Simulation summary

r²SCAN predicts that CaMn2As2 (I4/mmm) has a largest atomic moment of 3.81 μB, a magnetisation of 0.00 T and a lead of parallel spins over the best other order of -392.8 meV per magnetic atom. r2SCAN+rVV10 predicts that AgInSiTe4 (#63) has a volume of 31.0 Å³/atom. r2SCAN+rVV10 predicts that MgSiSr (#62) has a calculated least direct gap of 0.25 eV. r²SCAN gives Au3Ba2K (#164) a share of sunlight that a flat surface absorbs of 51 %, a plasmonic quality −ε1/ε2 at 633 nm of 0.44, a reflectance at 633 nm of 39 % and a share of daylight that a film 10 nm thick passes of 77 %. r2SCAN+rVV10 gives Cu2MnHfS4 (Pm) a formation energy of -1.03 eV/atom. r2SCAN+rVV10 gives Sn2SI2 (C2/m) a density of 4.52 g/cm³, an energy above competing phases of 125 meV/atom and a cohesive energy of 2.99 eV/atom. In experiments on Sn2SI2 (α, monoclinic), the density is 5.21 g/cm³. HSE06 predicts that B3HgLiO6 (#14) (remark: without LO-TO splitting) has a highest zone-center phonon of 1580 cm-1. r2SCAN+rVV10 predicts that BF6Na3 (#225) has a formation energy of -2.80 eV/atom. HSE06 gives Ca2Cs2F7K (#139) a calculated band gap of 8.14 eV. r²SCAN gives Na3S3SeTa (#160) a magnetic moment of 0.00 μB/atom. anisotropic Eliashberg theory in PBEsol gives Sn2Sr (#194) a superconducting temperature by anisotropic Eliashberg theory of 0.6 K. HSE06 gives ClISi (#11) a calculated band gap of 1.99 eV.